| Compound | Space group | Case | Functional | Remark | Result |
|---|---|---|---|---|---|
| β-Si3N4 | No. 176 | antimony-for-silicon substitution (SbSi), charge -1, atom: N with 2 Si at 1.62 Å, 1.8 Å from the defect | r2SCAN meta-GGA | - | ground-state partial charge on nitrogen from Bader analysis -2.21 e; change in N Bader charge relative to the perfect crystal 0.10 e |
| 4H-SiC(0001), with one OH on each top Si atom | - | N atom (in C8H26N4Zr; bonded to H, 2 C and Zr; donating an H bond to O; one of 2 alike) of reacted Zr(NMe2)4 (turned into C8H26N4Zr (with H2 from the slab, on O)), coverage 1.02 per nm² | r2SCAN on r2SCAN+rVV10 geometries | an idealized termination; other products may be lower | Bader effective charge of nitrogen in the ground state -1.24 e; final-state Bader charge of N, including the core-hole charge -1.23 e; Bader electron gain ΔN of the adsorbate in response to core ionization (overestimates the transferred charge) 0.13; spread of initial-state N 1s binding-energy shifts over like sites (maximum minus minimum) 0.24 eV |
| AlN(0001) with 75% OH and 25% H2O on the top-layer Al sites | - | surface N atom (bonded to 4 Al; 2.4 Å below the surface's top heavy atom; one of 12 alike) | r2SCAN on r2SCAN+rVV10 geometries | the slab has an unscreened polarization field; the surface is metastable, as it has a lower form | Bader effective charge of nitrogen in the ground state -2.39 e; final-state Bader charge of N, including the core-hole charge -1.76 e; spread of initial-state N 1s binding-energy shifts over like sites (maximum minus minimum) 0.41 eV |
| TaN(001)/m-HfO2(001)/TaN(001) MIM structure | - | N atom (bonded to 5 Ta at 2.12 to 2.32 Å; in the electrode's outer plane) in a stack | r2SCAN meta-GGA | one small model of the interface; the stack has a lower, rebuilt form | Bader atomic charge QB(N) in the electronic ground state -1.76 e |
| (101) surface of α-cristobalite SiO2 with a single-silanol density of 4.9 nm⁻² | - | N atom (in H3N2Ru; bonded to H, N and Ru; accepting an H bond from O) of the adsorbed product of the step O-Ru(C5H5)* + N2H4 → O-Ru(NHNH2)* + CpH (earlier: RuCp2 binds at O-H and loses Cp as CpH), coverage 0.61 × 10¹⁴ cm⁻² | r2SCAN on r2SCAN+rVV10 geometries | the product may have lower forms | Bader effective charge of nitrogen in the ground state -0.75 e; final-state Bader charge of N, including the core-hole charge -0.80 e; Bader electron gain ΔN of the adsorbate in response to core ionization (overestimates the transferred charge) 0.30 |
| wurtzite GaN | No. 186 | platinum interstitial (Pt(i)), defect charge of +2 | r2SCAN meta-GGA | - | net atomic charge from Bader analysis for one N atom 1.8 Å from the center of the defect -1.05 e; average Bader charge of 2 N atoms 2.2 Å from the defect center -1.50 e; average Bader charge of 2 Ga atoms 2.3 Å from the defect center 1.48 e; net atomic charge from Bader analysis for one Ga atom 2.6 Å from the center of the defect 1.63 e; net atomic charge from Bader analysis for one Ga atom 2.7 Å from the center of the defect 1.61 e; average Bader charge of 2 Ga atoms 2.9 Å from the defect center 1.62 e |
| bare NiAl (110) substrate | - | N atom (bonded to 2 Ni and 3 Al of the surface) of adsorbed atomic N, coverage 1.08 × 10¹⁴ cm⁻² | r2SCAN on r2SCAN+rVV10 geometries | a bond of the surface opens | Bader effective charge of nitrogen in the ground state -1.92 e; final-state Bader charge of N, including the core-hole charge -1.57 e; Bader electron gain ΔN of the adsorbate in response to core ionization (overestimates the transferred charge) 0.65 |
| bare TiN (100) substrate | - | N atom (bonded to 2 C, and to Ti of the surface) of intact adsorbed pyridine, coverage 0.86 × 10¹⁴ cm⁻² | r2SCAN on r2SCAN+rVV10 geometries | - | Bader effective charge of nitrogen in the ground state -1.28 e; final-state Bader charge of N, including the core-hole charge -1.23 e; Bader electron gain ΔN of the adsorbate in response to core ionization (overestimates the transferred charge) 0.64 |
| hydrogen-passivated Si(100)-2×1 surface with a single H on every dimer atom | - | N atom (in C6H18N3Sn; bonded to 2 C and Sn; one of 3 alike) of reacted Sn(NMe2)4 (split into C6H18N3Sn (on Si) and C2H6N (on Si)), coverage 0.85 × 10¹⁴ cm⁻² | r2SCAN on r2SCAN+rVV10 geometries | other products may be lower | Bader effective charge of nitrogen in the ground state -1.20 e; final-state Bader charge of N, including the core-hole charge -1.17 e; Bader electron gain ΔN of the adsorbate in response to core ionization (overestimates the transferred charge) 0.33; spread of initial-state N 1s binding-energy shifts over like sites (maximum minus minimum) 0.33 eV |
| Al3Ti | No. 139 | N bound to the Ti vacancy, N coordinated by 4 Al and 1 Ti | r2SCAN meta-GGA | - | Bader charge on N -2.41 e; QTAIM atomic basin volume of N 16.5 Å³ |
| Ru(0001), with a quarter layer of O in hcp hollows (2×2) | - | N atom (bonded to 2 C, and to Ru of the surface) of intact adsorbed pyridine, coverage 0.99 per nm² | r2SCAN on r2SCAN+rVV10 geometries | - | Bader effective charge of nitrogen in the ground state -1.27 e; final-state Bader charge of N, including the core-hole charge -1.21 e; Bader electron gain ΔN of the adsorbate in response to core ionization (overestimates the transferred charge) 0.79 |
| InGaZnO4 (amorphous, bare surface) | - | N atom (bonded to 2 C and Hf, and to In of the surface) of intact adsorbed Hf(NMe2)4, coverage 0.86 × 10¹⁴ cm⁻² | r2SCAN on r2SCAN+rVV10 geometries | one small patch, and a learned potential made the glass; partly dissociated, with a bond stretched by over 18% | Bader effective charge of nitrogen in the ground state -1.27 e; final-state Bader charge of N, including the core-hole charge -1.20 e; Bader electron gain ΔN of the adsorbate in response to core ionization (overestimates the transferred charge) 0.28 |
| Ir | No. 225 | N interstitial at the (111) intrinsic stacking fault | r2SCAN meta-GGA | - | nitrogen Bader net charge at the most energetically favourable site within the fault -0.93 e; shortest interatomic distance from N at its lowest-energy position in the fault 1.912 Å; net atomic charge of N from Bader analysis, far from the fault -0.93 e; dNN(N) far from the fault 1.901 Å; relaxation volume far from the fault 10.6 Å³ |
| Mo(110)-(2×1)-O (θ = 1/2, 3-fold hollow sites) | - | N atom (bonded to 2 C and Hf) of intact adsorbed HfCp(NMe2)3, coverage 0.89 × 10¹⁴ cm⁻² | r2SCAN on r2SCAN+rVV10 geometries | at best metastable, as a reacted form is lower | Bader effective charge of nitrogen in the ground state -1.26 e |
| gaseous tert-butylamine (tBuNH2) | - | N atom (bonded to 2 H and C), molecule in vacuo | r2SCAN on r2SCAN+rVV10 geometries | - | Bader effective charge of nitrogen in the ground state -1.12 e; final-state Bader charge of N, including the core-hole charge -1.16 e |
| alpha-Al2O3 | - | nitrogen interstitial (N(i)), charge -1, atom: N with 1 O at 1.50 Å and 3 Al at 1.84 to 1.90 Å, part of the defect | r2SCAN meta-GGA | - | ground-state partial charge on nitrogen from Bader analysis -1.36 e |
| hydroxylated monoclinic HfO2(-111), with 2.3 terminal OH and 2.3 bridging OH per nm² | - | N atom (bonded to 2 C and Si; one of 2 alike) of intact adsorbed SiH(NMe2)3, coverage 0.76 per nm² | r2SCAN on r2SCAN+rVV10 geometries | - | Bader effective charge of nitrogen in the ground state -1.57 e; final-state Bader charge of N, including the core-hole charge -1.34 e; Bader electron gain ΔN of the adsorbate in response to core ionization (overestimates the transferred charge) 0.10; spread of initial-state N 1s binding-energy shifts over like sites (maximum minus minimum) 0.16 eV |